tetragonal BeInGaSnAs4 [I-4] by DFT-r2SCAN => formation energy -0.33 eV/atom
monoclinic Ra2BaNb2O8 [C2/c] by DFT-r2SCAN => shear modulus 24 GPa, Young's modulus 65 GPa
α-plumbous oxide [P4/nmm] by r2SCAN+rVV10 => density-of-states mass of the electrons 0.53 mₑ, density-of-states mass of the holes 4.23 mₑ, electrons' least distance to the next band, among the states near their edge 0.00 eV, electron mass in the lightest direction 0.31 mₑ, electron mass in the heaviest direction 0.41 mₑ, distance from the electrons' edge to the other spin's 0.00 eV
rhombohedral NaCu3S2 [R-3m] by DD-r2SCANH with spin-orbit coupling => excess of the least direct gap over the band gap by DD-r2SCANH 0.26 eV
orthorhombic Ta5W4B2 [Cmmm], (150)-oriented surface by DFT-r2SCAN => surface energy 3.63 J/m2
spinel MnIn2O4 by DFT-r2SCAN => shear modulus 55 GPa, Young's modulus 147 GPa
cubic ZrAuAl [F-43m] by DFT-r2SCAN => magnetic moment 0.00 μB/atom
monoclinic Sr4Ta3VO12 [C2/m] by DFT-r2SCAN => ratio of the second-greatest to the greatest of the three principal plasma energies 0.90, share of sunlight that a flat surface absorbs 73 %, transmittance of daylight through a film 200 nm thick 8 %, plasmonic quality −ε1/ε2 at 555 nm 0.00, reflectance at 555 nm 9 %, contrast of the reflectance between polarisations at 555 nm 7 points
orthorhombic PtTiO4 [Cmmm], (100)-oriented surface by r2SCAN+U => surface energy 1.28 J/m2
wurtzite magnesium monosulfide by r2SCAN+rVV10 => formation energy -1.65 eV/atom [observed: MgS (Fm-3m): formation enthalpy -346 kJ/mol (298.15 K)]
trigonal Ta4Be2C5 [P-3m1], wavelength: 633, thickness: 10 by DFT-r2SCAN => least plasma energy over polarisations 2.76 eV, ratio of the second-greatest to the greatest of the three principal plasma energies 1, reflectance at 633 nm 70 %, plasmonic quality −ε1/ε2 at 633 nm 0.65, lightness L* 83, redness a* 0.00
BaMo2O6 [Fm-3m], spin-orbit: if heavy by DFT-r2SCAN => phonon-limited resistivity at 300 K along the best direction in r2SCAN, with any correction for spin-orbit coupling 9.89 μΩ cm, ratio of the highest to the lowest resistivity by direction in r2SCAN, with any correction for spin-orbit coupling 1.00, phonon-limited resistivity at 77 K by Ziman's formula 0.44 μΩ cm, rise of the phonon-limited resistivity with temperature at 300 K in r2SCAN, with any correction for spin-orbit coupling 0.522 % per K, Drude lifetime of the electrons at 300 K in r2SCAN, with any correction for spin-orbit coupling 19.0 fs, plasma energy in r2SCAN, with any correction for spin-orbit coupling 5.10 eV